{"formula": "Nb10MoW", "sg": "C2/m", "xc": "PBEsol", "volume [Å^3/atom]": 17.1}